Computed values

DFT (PBEsol) run on zinc-blende gallium(III) antimonide, O substituting for Sb (OSb), q = -1, with off-site relaxation of the oxygen atom (remark: from a small supercell, whose images affect the defect strongly) finished: O–Ga distance for the 2 nearest Ga atoms among the neighbors of O and of its initial site = 1.98 Å, O–Ga distance for the 3rd nearest Ga atom among the neighbors of O and of its initial site = 2.01 Å, d(O–Ga) for the 4th closest Ga atom among the neighbours of O and of its initial site = 3.40 Å